Calculated properties

Hf4S5 (#8); r2SCAN+rVV10; enthalpy of formation -1.70 eV atom⁻¹